Calculated properties

initially bare Si0.5Ge0.5(100), with buckled dimers (p(2×2)), after adsorbing 0.8 HCl per nm², surface unit cell of 1.23 nm²; r2SCAN+rVV10 (remark: one random arrangement of the alloy; this method missed its lab check on level shifts); shift of the vacuum level from the unmodified surface (against the potential deep in the slab) 0.09 eV
appearance of F⁺ from gaseous FeOF under electron impact (co-products: FeO + 2 e⁻); B2GP-PLYP-D3(BJ)//ωB97X-D3(BJ) (remark: not checked against measurements; a ground state's spin is unsure); thermochemical threshold energy at 0 K 23.01 eV
amorphous mixed oxide of indium, gallium and zinc in the atomic proportions 4:2:3, O atom (neighbours Zn at 1.90 Å (which has 4 O), In at 2.13 Å (5 O), In at 2.15 Å (6 O); 2.57 Å from the defect) at interstitial H (charge -1; as H on metal; nearest metals Zn at 1.6 Å, In at 2.1 Å, In at 2.9 Å, In at 3.0 Å and In at 3.1 Å); r²SCAN (remark: such values missed their lab check; a learned potential made the glass; usually not the lowest form at this charge); quadrupole coupling C_Q of ¹⁷O 4.56 MHz; field-gradient asymmetry η 0.67
C4H6O4(aq), singlet, protonated at carboxyl O ×2; ligand, in any protonation state: succinate; B3LYP-D4/C-PCM with no outer waters; highest harmonic wavenumber 3697 cm-1
tetragonal diplatinum silicide (I4/mmm, no. 139), Pt_i; r²SCAN (remark: this method missed its lab check on diffusion in compounds); migration barrier (in the basal plane) 1.01 eV; activation energy of diffusion, formation plus migration (in the basal plane, stoichiometric crystal at 300 °C) 3.88 eV; migration barrier (along c) 1.01 eV; activation energy of diffusion, formation plus migration (along c, stoichiometric crystal at 300 °C) 3.88 eV
Sc-doped monoclinic Hf0.5Zr0.5O2 (P21/c) with Sc on 6.25% of cation sites and charge-compensating vacancies on 1.56% of O sites, Hf15Zr15Sc2O63 SQS supercell, one configuration, matched to the polar phase's (111) plane at 0% biaxial strain, own lowest-energy orientation; r2SCAN+rVV10 (remark: the monoclinic phase is strongly distorted); mean Born effective charge of Sc 3.93 e; mean Born effective charge of Hf 5.20 e; mean Born effective charge of Zr 5.29 e; mean Born effective charge of O -2.62 e
gas-phase reaction WF6 + Si(NH2)(OSiH3)3 → W(NHSi(OSiH3)3)F5 + HF, second reactant: a molecular model of an amino group on oxide; surface modeled: silicon oxynitride; ωB97X-D3(BJ); W-F distance (reacting bond in the first reactant) 1.84 Å; W-F Mayer bond order (reacting bond in the first reactant) 1.09; Hirshfeld charge on the W in the first reactant 0.99 e; H-N distance (reacting bond in the second reactant) 1.01 Å; H-N Mayer bond order (reacting bond in the second reactant) 0.93
OH-terminated amorphous SiO2 (4.1 OH nm⁻²), O atom (in a molecule with no bond to the surface; bonded to C; one of 3 alike) of intact adsorbed tricarbonyl(1,3-cyclohexadiene)ruthenium, at a coverage of 0.69/nm²; r2SCAN+rVV10 (remark: one small patch, and a learned potential made the glass; the surface is metastable, as it has a lower form); bond length O-C 1.14 Å; height above the adsorbate-free surface's top heavy atom -2.9 Å
c-silicon, Ga_Si–C_i center, charge 0, spin 1/2, about C2v symmetry, nucleus: Si with 4 Si at 2.35 to 2.36 Å, 8.95 Å from the atom with the most spin, mean of 4 alike; HSE (remark: rough, as it's sensitive to the k-mesh; the isotropic part lacks core polarization); isotropic ²⁹Si hyperfine coupling a -4.39 MHz; axial ²⁹Si hyperfine coupling b (A∥ = a + 2b) -0.22 MHz
the gas-phase dissociation TeBr3 → TeBr2 + Br; B2GP-PLYP-D3(BJ)//ωB97X-D3(BJ) (remark: not checked against measurements); bond dissociation energy at 0 K 1.12 eV
cluster of 6 Co atoms on the clean β-Si3N4(0001) surface, without surface reaction; r2SCAN+rVV10 (remark: this method missed its lab check; an atom lies within the surface; the surface is metastable, as it has a lower form); energy of the heaped or upright form less the flat-lying form 1.01 eV
the gas-phase oxidative addition Co(CO)3 + SiH4 → CoH(SiH3)(CO)3; CCSD(T)//ωB97X-D3(BJ) (remark: the same calculation in ωB97M-V missed its lab check on transition metals' reaction enthalpies; the bond is only partly broken in the product); reaction enthalpy at 298 K -76.5 kJ/mol
hydrogen interstitial close to the amorphous SiO2/amorphous InGaZnO4 interface, 1.9 Å inside a-InGaZnO4 from interface 2, O coordination number 1 (q = +1) and 1 (q = -1); HSE (remark: one site in one model; the H stays a proton, with its electrons on the stack's own atoms; this method missed its lab check); effective correlation energy U (charge 0) -2.21 eV
layered hexagonal (held flat) Al0.75Sc0.25N with Lu on 4.17% of the cation sites, stress-free, one quasi-random Al34Sc12Lu2N48 cell; HSE06 on r2SCAN+rVV10 geometries (remark: not checked against measurements); highest filled level relative to the wurtzite phase's (aligned at the anions) 1.38 eV; lowest empty level relative to the wurtzite phase's (aligned at the anions) -0.44 eV
a-InGaZnO4, O atom (bonded to 2 In and 1 Ga at 1.84 to 2.12 Å), quenched sample no. 6, free of defects; HSE06 on r2SCAN geometries (remark: such values missed their lab check; a learned potential made the glass); quadrupole coupling C_Q of ¹⁷O 4.53 MHz
SiCl3I adsorbed on C49 TiSi2(021) with Si termination (a < c < b setting); detailed balance with unit sticking on r2SCAN+rVV10//rev-vdW-DF2 (remark: the same calculation in rev-vdW-DF2 missed its lab check on binding energies); log10 of the desorption rate constant in s⁻¹ (200 °C) 12.7; log10 of the desorption rate constant in s⁻¹ (300 °C) 13.3; log10 of the desorption rate constant in s⁻¹ (400 °C) 13.7
reaction Ti(CH3CH(CH3)O)3(NH2)* → Ti(CH3CH(CH3)O)3(NH)* + H* on N/Ti-terminated TiN(100); optB88-vdW//rev-vdW-DF2 (remark: this method puts whole depositions too far uphill); reaction energy (each species adsorbed separately) 0.84 eV
monoclinic hafnium oxide (P21/c, no. 14), N_O–N_O center, charge -1, spin 1/2, on the O site with 4 Hf at a mean 2.20 Å and the O site with 4 Hf at a mean 2.20 Å, about Ci symmetry, nucleus: Hf with 5 O at 2.05 to 2.26 Å and 2 N at 2.11 to 2.25 Å, 2.11 Å from the atom with the most spin, mean of 2 alike; r2SCAN on HSE06 geometries (remark: this charge is never the stable one); net spin on the atom (in its Voronoi cell) 0.003 electrons
otherwise clean GaN(10-10), with one Al atom in the nearest like top site that isn't bonded to the site, reaction H* + H* → H2(g) (recombinative desorption) at two bonded surface atoms (Ga-H and N-H), surface cell area 1.32 nm²; HSE06-D3(BJ)//r2SCAN+rVV10 (remark: r2SCAN+rVV10 missed its lab check on barriers); activation barrier 2.53 eV; reverse barrier (from the adsorbed products) 0.69 eV
clean Mo(110) surface, surface Mo atom (bonded to 10 Mo, and to Br of the adsorbate; level with the adsorbate-free surface's top heavy atom; one of 6 alike) beside reacted Br2 (split into 2 × Br (on Mo)), at a coverage of 0.89/nm²; r2SCAN on r2SCAN+rVV10 geometries (remark: other products may be lower); Bader charge of Mo (ground state) 0.09 e; Bader charge of Mo (with the core hole, counting its charge) -0.34 e
YPd2Si2 (I4/mmm), r2SCAN structure; r²SCAN; product ρλ of resistivity and mean free path (constant mean free path, along a) 14.9 ×10⁻¹⁶ Ω m²; product ρλ of resistivity and mean free path (constant mean free path, along c) 7.56 ×10⁻¹⁶ Ω m²; product ρλ of resistivity and mean free path (constant mean free path, from the conductivity's mean over directions) 11.3 ×10⁻¹⁶ Ω m²
orthorhombic rhodium silicide (Pnma, no. 62), interstitial B (B_i) diffusion, highest saddle point for 3D diffusion, B coordinated by 4 Rh and 3 Si, host Si displaced from lattice sites; r²SCAN; Bader charge of B -0.29 e; Bader volume of B 8.5 Å³
gaseous Si(tBu)Cl3, name: (tert-butyl)trichlorosilane; ωB97M-V//ωB97X-D3(BJ); C 2p share of the orbital emptied by vertical ionization 48 %; Cl 3p share of the orbital emptied by vertical ionization 24 %; H 1s share of the orbital emptied by vertical ionization 16 %; Si 3p share of the orbital emptied by vertical ionization 6 %; root-mean-square radius of the orbital emptied by vertical ionization 2.1 Å
aqueous [Cu(C7H3NO4)(H2O)]⁻, distorted T-shaped, singlet, ligand bound by 1 carboxyl O and 1 ring N; ligand, in any protonation state: dipicolinate; ωB97M-V/SMD//B3LYP-D4 with no outer waters; intrinsic atomic orbital charge on Cu 0.73 e; intrinsic atomic orbital charge on the dipicolinate ligand -1.74 e; intrinsic atomic orbital charge on the water ligand 0.01 e; intrinsic atomic orbital charge on the most positive H 0.428 e
isolated neutral Cl–Hf atom pair, lowest electronic state found, classical scattering, repulsive part of the potential, vs. center-of-mass energy; scalar-relativistic ωB97M-V (remark: not checked against measurements); momentum-transfer cross section (at 100 eV) 4.17 Å²; momentum-transfer cross section (at 300 eV) 2.55 Å²; momentum-transfer cross section (at 1000 eV) 1.34 Å²; momentum-transfer cross section (at 3000 eV) 0.693 Å²
cubic zinc-blende AlN with 25% of the cations substituted by Y, fully relaxed, single Al36Y12N48 SQS; r2SCAN+rVV10; volume per cation site 24.02 Å³
NH2NH* → NH2N* + H* on Ru(10-15); harmonic transition-state theory on optB88-vdW//rev-vdW-DF2 (remark: the same calculation in rev-vdW-DF2 missed its lab check on barriers); log10 of the forward rate constant in s⁻¹ (200 °C) 3.6; log10 of the forward rate constant in s⁻¹ (300 °C) 5.6; log10 of the forward rate constant in s⁻¹ (400 °C) 7.0; log10 of the backward rate constant in s⁻¹ (300 °C, per site at unit coverages) 2.8
gas-phase dissociation Zr(vinyl)(OMe)3⁻ → Zr(vinyl)(OMe)2⁻ (rearranged) + OCH3; ωB97M-V//ωB97X-D3(BJ) (remark: not checked against measurements; a ground state's spin is unsure; the ion is at best metastable); dissociation energy at 0 K 4.41 eV
Al on Pt's site in a stack of amorphous HfO2 between Pt(111) electrodes, interface 1, first electrode layer from the oxide, 1 oxygen and 9 platinum neighbours, N = 9.9×10¹³ cm⁻²; HSE (remark: one site in one model; run without spin; a hybrid's energy for a metal is a doubtful reference; not checked against measurements); formation energy at the electrode's Fermi level (against fcc Al and fcc Pt) -3.17 eV
gaseous Sc(OMe), name: methoxoscandium; ωB97M-V//ωB97X-D3(BJ) (remark: not a one-electron transition, so may not be a spectrum's first strong band); Sc 4s share of the orbital emptied by vertical ionization 80 %; Sc 3d share of the orbital emptied by vertical ionization 13 %; share of the orbital emptied by vertical ionization that lies outside the free atoms' occupied shells 7 %; root-mean-square radius of the orbital emptied by vertical ionization 2.0 Å
OH-terminated amorphous Al2O3 (7.2 OH nm⁻²), surface O atom (bonded to 3 Al; accepting an H bond from O; 2.9 Å below the adsorbate-free surface's top heavy atom) beside intact adsorbed GeCl4, at a coverage of 0.90/nm²; PBEsol ΔSCF on r2SCAN+rVV10 geometries (remark: its lab check passed, but had no case like this; one small patch, and a learned potential made the glass; the surface is metastable, as it has a lower form; a bond of the surface opens); core-level O 1s binding energy (from the vacuum level of the adsorbate-free surface, calibrated to one measured line) 536.11 eV; core-level O 1s binding-energy shift (relative to the substrate's own line) 0.07 eV
the reaction Co(CH3CH(CH2)NC(CH3)NCH(CH3)CH3)(iPr-amd)* → Co(iPr-amd)* + CH3CH(CH2)NC(CH3)NCH(CH3)CH3* on Co(0001), iPr-amd: N,N'-diisopropylacetamidinate; RPBE//rev-vdW-DF2 (remark: this method puts whole depositions too far uphill); reaction energy (each species adsorbed separately) -0.63 eV